First-principles data

| Crystal | Space group | Method | Remark | Result | experiment |
|---|---|---|---|---|---|
| ordered Na1.5Li1.5As | P21/m, #11 | r²SCAN | - | κph,a (300 K, r2SCAN BTE) 1.35 W/(m·K); component of the lattice thermal conductivity tensor along b at 300 K (DFT-r2SCAN, BTE) 1.69 W/(m·K); lattice thermal conductivity along [001] at 300 K obtained by solving the BTE with r2SCAN force constants 1.17 W/(m·K); κ-weighted median phonon MFP (r2SCAN, BTE, 300 K) 12.0 nm; isotopically pure average lattice thermal conductivity at 300 K (r2SCAN, BTE) 1.41 W/(m·K); four-phonon (4ph) share of scattering among the phonons responsible for heat transport at 300 K from the Peierls–Boltzmann equation in r2SCAN 16.0 % | - |
| ordered Sn0.5Ge0.5Te | Pmc21, #26 | r2SCAN+rVV10 | - | κph,a (300 K, r2SCAN BTE) 2.77 W/(m·K); component of the lattice thermal conductivity tensor along b at 300 K (DFT-r2SCAN, BTE) 1.35 W/(m·K); lattice thermal conductivity along [001] at 300 K obtained by solving the BTE with r2SCAN force constants 0.72 W/(m·K); κ-weighted median phonon MFP (r2SCAN, BTE, 300 K) 11.8 nm; isotopically pure average lattice thermal conductivity at 300 K (r2SCAN, BTE) 1.65 W/(m·K); four-phonon (4ph) share of scattering among the phonons responsible for heat transport at 300 K from the Peierls–Boltzmann equation in r2SCAN 17.8 % | - |
| LaTiSbO6 | P312 | r²SCAN | - | κph,a (300 K, r2SCAN BTE) 5.30 W/(m·K); component of the lattice thermal conductivity tensor along b at 300 K (DFT-r2SCAN, BTE) 5.30 W/(m·K); lattice thermal conductivity along [001] at 300 K obtained by solving the BTE with r2SCAN force constants 4.29 W/(m·K); κ-weighted median phonon MFP (r2SCAN, BTE, 300 K) 15.6 nm; isotopically pure average lattice thermal conductivity at 300 K (r2SCAN, BTE) 4.98 W/(m·K); four-phonon (4ph) share of scattering among the phonons responsible for heat transport at 300 K from the Peierls–Boltzmann equation in r2SCAN 4.4 % | - |
| perovskite ScSmO3 | - | r²SCAN | - | κph,a (300 K, r2SCAN BTE) 4.47 W/(m·K); component of the lattice thermal conductivity tensor along b at 300 K (DFT-r2SCAN, BTE) 4.15 W/(m·K); lattice thermal conductivity along [001] at 300 K obtained by solving the BTE with r2SCAN force constants 4.94 W/(m·K); κ-weighted median phonon MFP (r2SCAN, BTE, 300 K) 62.3 nm; isotopically pure average lattice thermal conductivity at 300 K (r2SCAN, BTE) 4.58 W/(m·K); four-phonon (4ph) share of scattering among the phonons responsible for heat transport at 300 K from the Peierls–Boltzmann equation in r2SCAN 13.0 % | - |
| Ni3MgO7 | P63, #173 | r²SCAN | - | κph,a (300 K, r2SCAN BTE) 24.87 W/(m·K); component of the lattice thermal conductivity tensor along b at 300 K (DFT-r2SCAN, BTE) 24.87 W/(m·K); lattice thermal conductivity along [001] at 300 K obtained by solving the BTE with r2SCAN force constants 4.54 W/(m·K); κ-weighted median phonon MFP (r2SCAN, BTE, 300 K) 75.0 nm; isotopically pure average lattice thermal conductivity at 300 K (r2SCAN, BTE) 18.79 W/(m·K); four-phonon (4ph) share of scattering among the phonons responsible for heat transport at 300 K from the Peierls–Boltzmann equation in r2SCAN 5.6 % | - |
| Bi2Ba4O | I4mm, #107 | r2SCAN+rVV10 | - | κph,a (300 K, r2SCAN BTE) 1.61 W/(m·K); component of the lattice thermal conductivity tensor along b at 300 K (DFT-r2SCAN, BTE) 1.61 W/(m·K); lattice thermal conductivity along [001] at 300 K obtained by solving the BTE with r2SCAN force constants 0.79 W/(m·K); κ-weighted median phonon MFP (r2SCAN, BTE, 300 K) 15.3 nm; isotopically pure average lattice thermal conductivity at 300 K (r2SCAN, BTE) 1.33 W/(m·K); four-phonon (4ph) share of scattering among the phonons responsible for heat transport at 300 K from the Peierls–Boltzmann equation in r2SCAN 12.0 % | - |
| Be3SiAs2Te2 | Pmma, #51 | r2SCAN+rVV10 | - | κph,a (300 K, r2SCAN BTE) 63.71 W/(m·K); component of the lattice thermal conductivity tensor along b at 300 K (DFT-r2SCAN, BTE) 70.27 W/(m·K); lattice thermal conductivity along [001] at 300 K obtained by solving the BTE with r2SCAN force constants 24.59 W/(m·K); κ-weighted median phonon MFP (r2SCAN, BTE, 300 K) 146.5 nm; isotopically pure average lattice thermal conductivity at 300 K (r2SCAN, BTE) 65.91 W/(m·K); four-phonon (4ph) share of scattering among the phonons responsible for heat transport at 300 K from the Peierls–Boltzmann equation in r2SCAN 8.3 % | - |
| Y5Ru2O12 | C2/m | r²SCAN | without scattering by spins | κph,a (300 K, r2SCAN BTE) 9.49 W/(m·K); component of the lattice thermal conductivity tensor along b at 300 K (DFT-r2SCAN, BTE) 13.56 W/(m·K); lattice thermal conductivity along [001] at 300 K obtained by solving the BTE with r2SCAN force constants 8.19 W/(m·K); isotopically pure average lattice thermal conductivity at 300 K (r2SCAN, BTE) 10.53 W/(m·K); phonon thermal conductivity κph in the direction where it is highest, from the Boltzmann equation with r2SCAN at 300 K 13.56 W/(m·K) | - |
| GaSi2PO2N4 | P21 | r²SCAN | - | κph,a (300 K, r2SCAN BTE) 39.03 W/(m·K); component of the lattice thermal conductivity tensor along b at 300 K (DFT-r2SCAN, BTE) 43.70 W/(m·K); lattice thermal conductivity along [001] at 300 K obtained by solving the BTE with r2SCAN force constants 24.57 W/(m·K); κ-weighted median phonon MFP (r2SCAN, BTE, 300 K) 233.1 nm; isotopically pure average lattice thermal conductivity at 300 K (r2SCAN, BTE) 36.17 W/(m·K); four-phonon (4ph) share of scattering among the phonons responsible for heat transport at 300 K from the Peierls–Boltzmann equation in r2SCAN 4.6 % | - |
| SnMg2SiN4 | I-42m, #121 | r²SCAN | - | κph,a (300 K, r2SCAN BTE) 53.08 W/(m·K); component of the lattice thermal conductivity tensor along b at 300 K (DFT-r2SCAN, BTE) 53.08 W/(m·K); lattice thermal conductivity along [001] at 300 K obtained by solving the BTE with r2SCAN force constants 41.86 W/(m·K); κ-weighted median phonon MFP (r2SCAN, BTE, 300 K) 213.5 nm; isotopically pure average lattice thermal conductivity at 300 K (r2SCAN, BTE) 55.24 W/(m·K); four-phonon (4ph) share of scattering among the phonons responsible for heat transport at 300 K from the Peierls–Boltzmann equation in r2SCAN 1.6 % | - |
| β-AlF3 | - | r²SCAN | - | κph,a (300 K, r2SCAN BTE) 10.07 W/(m·K); component of the lattice thermal conductivity tensor along b at 300 K (DFT-r2SCAN, BTE) 8.71 W/(m·K); lattice thermal conductivity along [001] at 300 K obtained by solving the BTE with r2SCAN force constants 13.40 W/(m·K); κ-weighted median phonon MFP (r2SCAN, BTE, 300 K) 9.3 nm; isotopically pure average lattice thermal conductivity at 300 K (r2SCAN, BTE) 10.73 W/(m·K); four-phonon (4ph) share of scattering among the phonons responsible for heat transport at 300 K from the Peierls–Boltzmann equation in r2SCAN 9.0 % | AlF3 (phase not stated): thermal conductivity = 0.31 W/(m K) (cross-plane, 0.194-0.544 um film on sapphire) |
| YAP (AlYO3) | - | r²SCAN | - | κph,a (300 K, r2SCAN BTE) 9.74 W/(m·K); component of the lattice thermal conductivity tensor along b at 300 K (DFT-r2SCAN, BTE) 12.29 W/(m·K); lattice thermal conductivity along [001] at 300 K obtained by solving the BTE with r2SCAN force constants 11.84 W/(m·K); κ-weighted median phonon MFP (r2SCAN, BTE, 300 K) 79.8 nm; isotopically pure average lattice thermal conductivity at 300 K (r2SCAN, BTE) 11.32 W/(m·K); four-phonon (4ph) share of scattering among the phonons responsible for heat transport at 300 K from the Peierls–Boltzmann equation in r2SCAN 3.3 % | thermal conductivity = 11 W/(m K) (orthorhombic, single crystal, 300 K, undoped) |
| ordered Cd0.8Zn0.2Te | R3m, #160 | r2SCAN+rVV10 | - | κph,a (300 K, r2SCAN BTE) 3.79 W/(m·K); component of the lattice thermal conductivity tensor along b at 300 K (DFT-r2SCAN, BTE) 3.79 W/(m·K); lattice thermal conductivity along [001] at 300 K obtained by solving the BTE with r2SCAN force constants 3.57 W/(m·K); κ-weighted median phonon MFP (r2SCAN, BTE, 300 K) 95.8 nm; isotopically pure average lattice thermal conductivity at 300 K (r2SCAN, BTE) 3.76 W/(m·K); four-phonon (4ph) share of scattering among the phonons responsible for heat transport at 300 K from the Peierls–Boltzmann equation in r2SCAN 28.8 % | - |
| MgO | Fm-3m | r²SCAN | - | κph,a (300 K, r2SCAN BTE) 58.11 W/(m·K); component of the lattice thermal conductivity tensor along b at 300 K (DFT-r2SCAN, BTE) 58.11 W/(m·K); lattice thermal conductivity along [001] at 300 K obtained by solving the BTE with r2SCAN force constants 58.11 W/(m·K); κ-weighted median phonon MFP (r2SCAN, BTE, 300 K) 42.9 nm; isotopically pure average lattice thermal conductivity at 300 K (r2SCAN, BTE) 66.25 W/(m·K); four-phonon (4ph) share of scattering among the phonons responsible for heat transport at 300 K from the Peierls–Boltzmann equation in r2SCAN 10.0 % | thermal conductivity = 38 W/(m K) (polycrystal, 311 K, spectroscopically pure), thermal conductivity = 36 W/(m K) (filler material) |
| MnSe | P63mc | r²SCAN | without scattering by spins | κph,a (300 K, r2SCAN BTE) 8.87 W/(m·K); component of the lattice thermal conductivity tensor along b at 300 K (DFT-r2SCAN, BTE) 8.87 W/(m·K); lattice thermal conductivity along [001] at 300 K obtained by solving the BTE with r2SCAN force constants 10.28 W/(m·K); isotopically pure average lattice thermal conductivity at 300 K (r2SCAN, BTE) 9.48 W/(m·K); phonon thermal conductivity κph in the direction where it is highest, from the Boltzmann equation with r2SCAN at 300 K 10.28 W/(m·K) | - |
| CuCdAlTe3 | Cm | r2SCAN+rVV10 | - | κph,a (300 K, r2SCAN BTE) 4.98 W/(m·K); component of the lattice thermal conductivity tensor along b at 300 K (DFT-r2SCAN, BTE) 6.36 W/(m·K); lattice thermal conductivity along [001] at 300 K obtained by solving the BTE with r2SCAN force constants 5.21 W/(m·K); κ-weighted median phonon MFP (r2SCAN, BTE, 300 K) 135.4 nm; isotopically pure average lattice thermal conductivity at 300 K (r2SCAN, BTE) 5.61 W/(m·K); four-phonon (4ph) share of scattering among the phonons responsible for heat transport at 300 K from the Peierls–Boltzmann equation in r2SCAN 18.1 % | - |
| BaRb5CsSi8O20 | Pm, #6 | r²SCAN | - | κph,a (300 K, r2SCAN BTE) 1.16 W/(m·K); component of the lattice thermal conductivity tensor along b at 300 K (DFT-r2SCAN, BTE) 0.56 W/(m·K); lattice thermal conductivity along [001] at 300 K obtained by solving the BTE with r2SCAN force constants 0.49 W/(m·K); κ-weighted median phonon MFP (r2SCAN, BTE, 300 K) 1.5 nm; isotopically pure average lattice thermal conductivity at 300 K (r2SCAN, BTE) 0.73 W/(m·K); four-phonon (4ph) share of scattering among the phonons responsible for heat transport at 300 K from the Peierls–Boltzmann equation in r2SCAN 17.0 % | - |
| InAuSiTe4 | C2, #5 | r2SCAN+rVV10 | - | κph,a (300 K, r2SCAN BTE) 0.73 W/(m·K); component of the lattice thermal conductivity tensor along b at 300 K (DFT-r2SCAN, BTE) 1.67 W/(m·K); lattice thermal conductivity along [001] at 300 K obtained by solving the BTE with r2SCAN force constants 0.94 W/(m·K); κ-weighted median phonon MFP (r2SCAN, BTE, 300 K) 15.1 nm; isotopically pure average lattice thermal conductivity at 300 K (r2SCAN, BTE) 1.03 W/(m·K); four-phonon (4ph) share of scattering among the phonons responsible for heat transport at 300 K from the Peierls–Boltzmann equation in r2SCAN 15.1 % | - |
| Ga12HgCs4Sb6P4 | I-42m, #121 | r²SCAN | - | κph,a (300 K, r2SCAN BTE) 1.75 W/(m·K); component of the lattice thermal conductivity tensor along b at 300 K (DFT-r2SCAN, BTE) 1.75 W/(m·K); lattice thermal conductivity along [001] at 300 K obtained by solving the BTE with r2SCAN force constants 1.73 W/(m·K); κ-weighted median phonon MFP (r2SCAN, BTE, 300 K) 91.8 nm; isotopically pure average lattice thermal conductivity at 300 K (r2SCAN, BTE) 1.75 W/(m·K); four-phonon (4ph) share of scattering among the phonons responsible for heat transport at 300 K from the Peierls–Boltzmann equation in r2SCAN 9.5 % | - |
| Sr6ScAl(BO3)6 | R-3 | r²SCAN | - | κph,a (300 K, r2SCAN BTE) 2.63 W/(m·K); component of the lattice thermal conductivity tensor along b at 300 K (DFT-r2SCAN, BTE) 2.63 W/(m·K); lattice thermal conductivity along [001] at 300 K obtained by solving the BTE with r2SCAN force constants 3.47 W/(m·K); κ-weighted median phonon MFP (r2SCAN, BTE, 300 K) 25.5 nm; isotopically pure average lattice thermal conductivity at 300 K (r2SCAN, BTE) 2.93 W/(m·K); four-phonon (4ph) share of scattering among the phonons responsible for heat transport at 300 K from the Peierls–Boltzmann equation in r2SCAN 5.9 % | - |
| In2KCsSb8 | Pmn21, #31 | r2SCAN+rVV10 | - | κph,a (300 K, r2SCAN BTE) 2.37 W/(m·K); component of the lattice thermal conductivity tensor along b at 300 K (DFT-r2SCAN, BTE) 0.57 W/(m·K); lattice thermal conductivity along [001] at 300 K obtained by solving the BTE with r2SCAN force constants 0.52 W/(m·K); κ-weighted median phonon MFP (r2SCAN, BTE, 300 K) 15.5 nm; isotopically pure average lattice thermal conductivity at 300 K (r2SCAN, BTE) 1.16 W/(m·K); four-phonon (4ph) share of scattering among the phonons responsible for heat transport at 300 K from the Peierls–Boltzmann equation in r2SCAN 13.0 % | - |
| SnGa3LiP4 | P3m1, #156 | r2SCAN+rVV10 | - | κph,a (300 K, r2SCAN BTE) 14.34 W/(m·K); component of the lattice thermal conductivity tensor along b at 300 K (DFT-r2SCAN, BTE) 14.34 W/(m·K); lattice thermal conductivity along [001] at 300 K obtained by solving the BTE with r2SCAN force constants 1.74 W/(m·K); κ-weighted median phonon MFP (r2SCAN, BTE, 300 K) 88.6 nm; isotopically pure average lattice thermal conductivity at 300 K (r2SCAN, BTE) 10.53 W/(m·K); four-phonon (4ph) share of scattering among the phonons responsible for heat transport at 300 K from the Peierls–Boltzmann equation in r2SCAN 12.9 % | - |
| HfLu4Ge2O12 | Pmmn, #59 | r²SCAN | - | κph,a (300 K, r2SCAN BTE) 11.85 W/(m·K); component of the lattice thermal conductivity tensor along b at 300 K (DFT-r2SCAN, BTE) 14.15 W/(m·K); lattice thermal conductivity along [001] at 300 K obtained by solving the BTE with r2SCAN force constants 12.49 W/(m·K); κ-weighted median phonon MFP (r2SCAN, BTE, 300 K) 94.3 nm; isotopically pure average lattice thermal conductivity at 300 K (r2SCAN, BTE) 13.08 W/(m·K); four-phonon (4ph) share of scattering among the phonons responsible for heat transport at 300 K from the Peierls–Boltzmann equation in r2SCAN 2.9 % | - |
| ordered Cd0.5Zn0.5Se | P-4m2, #115 | r2SCAN+rVV10 | - | κph,a (300 K, r2SCAN BTE) 6.96 W/(m·K); component of the lattice thermal conductivity tensor along b at 300 K (DFT-r2SCAN, BTE) 6.96 W/(m·K); lattice thermal conductivity along [001] at 300 K obtained by solving the BTE with r2SCAN force constants 6.11 W/(m·K); κ-weighted median phonon MFP (r2SCAN, BTE, 300 K) 95.0 nm; isotopically pure average lattice thermal conductivity at 300 K (r2SCAN, BTE) 6.82 W/(m·K); four-phonon (4ph) share of scattering among the phonons responsible for heat transport at 300 K from the Peierls–Boltzmann equation in r2SCAN 19.6 % | - |
| YGeSbTe4 | Cm, #8 | r2SCAN+rVV10 | - | κph,a (300 K, r2SCAN BTE) 1.47 W/(m·K); component of the lattice thermal conductivity tensor along b at 300 K (DFT-r2SCAN, BTE) 2.59 W/(m·K); lattice thermal conductivity along [001] at 300 K obtained by solving the BTE with r2SCAN force constants 0.91 W/(m·K); κ-weighted median phonon MFP (r2SCAN, BTE, 300 K) 28.0 nm; isotopically pure average lattice thermal conductivity at 300 K (r2SCAN, BTE) 1.70 W/(m·K); four-phonon (4ph) share of scattering among the phonons responsible for heat transport at 300 K from the Peierls–Boltzmann equation in r2SCAN 7.0 % | - |
| perovskite MgNaH3 | - | r²SCAN | - | κph,a (300 K, r2SCAN BTE) 6.33 W/(m·K); component of the lattice thermal conductivity tensor along b at 300 K (DFT-r2SCAN, BTE) 6.27 W/(m·K); lattice thermal conductivity along [001] at 300 K obtained by solving the BTE with r2SCAN force constants 5.64 W/(m·K); κ-weighted median phonon MFP (r2SCAN, BTE, 300 K) 43.5 nm; isotopically pure average lattice thermal conductivity at 300 K (r2SCAN, BTE) 6.21 W/(m·K); four-phonon (4ph) share of scattering among the phonons responsible for heat transport at 300 K from the Peierls–Boltzmann equation in r2SCAN 12.0 % | - |
| Ti3O3N2 | Cmcm, #63 | r²SCAN | - | κph,a (300 K, r2SCAN BTE) 10.54 W/(m·K); component of the lattice thermal conductivity tensor along b at 300 K (DFT-r2SCAN, BTE) 8.84 W/(m·K); lattice thermal conductivity along [001] at 300 K obtained by solving the BTE with r2SCAN force constants 10.78 W/(m·K); κ-weighted median phonon MFP (r2SCAN, BTE, 300 K) 55.7 nm; isotopically pure average lattice thermal conductivity at 300 K (r2SCAN, BTE) 10.08 W/(m·K); four-phonon (4ph) share of scattering among the phonons responsible for heat transport at 300 K from the Peierls–Boltzmann equation in r2SCAN 7.0 % | - |
| Ta2PaB3O12 | P-1, #2 | r²SCAN | - | κph,a (300 K, r2SCAN BTE) 13.98 W/(m·K); component of the lattice thermal conductivity tensor along b at 300 K (DFT-r2SCAN, BTE) 12.83 W/(m·K); lattice thermal conductivity along [001] at 300 K obtained by solving the BTE with r2SCAN force constants 14.48 W/(m·K); κ-weighted median phonon MFP (r2SCAN, BTE, 300 K) 108.9 nm; isotopically pure average lattice thermal conductivity at 300 K (r2SCAN, BTE) 13.67 W/(m·K); four-phonon (4ph) share of scattering among the phonons responsible for heat transport at 300 K from the Peierls–Boltzmann equation in r2SCAN 2.6 % | - |
| CaMg2P2 | P63/mmc | r²SCAN | - | κph,a (300 K, r2SCAN BTE) 6.38 W/(m·K); component of the lattice thermal conductivity tensor along b at 300 K (DFT-r2SCAN, BTE) 6.38 W/(m·K); lattice thermal conductivity along [001] at 300 K obtained by solving the BTE with r2SCAN force constants 5.14 W/(m·K); κ-weighted median phonon MFP (r2SCAN, BTE, 300 K) 16.9 nm; isotopically pure average lattice thermal conductivity at 300 K (r2SCAN, BTE) 6.10 W/(m·K); four-phonon (4ph) share of scattering among the phonons responsible for heat transport at 300 K from the Peierls–Boltzmann equation in r2SCAN 6.0 % | - |
| V4Ba6SeS15 | Cc, #9 | r²SCAN | - | κph,a (300 K, r2SCAN BTE) 0.29 W/(m·K); component of the lattice thermal conductivity tensor along b at 300 K (DFT-r2SCAN, BTE) 0.31 W/(m·K); lattice thermal conductivity along [001] at 300 K obtained by solving the BTE with r2SCAN force constants 0.31 W/(m·K); κ-weighted median phonon MFP (r2SCAN, BTE, 300 K) 2.8 nm; isotopically pure average lattice thermal conductivity at 300 K (r2SCAN, BTE) 0.31 W/(m·K); four-phonon (4ph) share of scattering among the phonons responsible for heat transport at 300 K from the Peierls–Boltzmann equation in r2SCAN 18.7 % | - |
| In2TeS4 | I4/m, #87 | r2SCAN+rVV10 | - | κph,a (300 K, r2SCAN BTE) 3.98 W/(m·K); component of the lattice thermal conductivity tensor along b at 300 K (DFT-r2SCAN, BTE) 3.98 W/(m·K); lattice thermal conductivity along [001] at 300 K obtained by solving the BTE with r2SCAN force constants 4.57 W/(m·K); κ-weighted median phonon MFP (r2SCAN, BTE, 300 K) 50.6 nm; isotopically pure average lattice thermal conductivity at 300 K (r2SCAN, BTE) 4.21 W/(m·K); four-phonon (4ph) share of scattering among the phonons responsible for heat transport at 300 K from the Peierls–Boltzmann equation in r2SCAN 9.0 % | - |
| Ag2ZnGeTe4 | I-4 | r2SCAN+rVV10 | - | κph,a (300 K, r2SCAN BTE) 1.25 W/(m·K); component of the lattice thermal conductivity tensor along b at 300 K (DFT-r2SCAN, BTE) 1.25 W/(m·K); lattice thermal conductivity along [001] at 300 K obtained by solving the BTE with r2SCAN force constants 1.18 W/(m·K); κ-weighted median phonon MFP (r2SCAN, BTE, 300 K) 44.1 nm; isotopically pure average lattice thermal conductivity at 300 K (r2SCAN, BTE) 1.24 W/(m·K); four-phonon (4ph) share of scattering among the phonons responsible for heat transport at 300 K from the Peierls–Boltzmann equation in r2SCAN 27.5 % | - |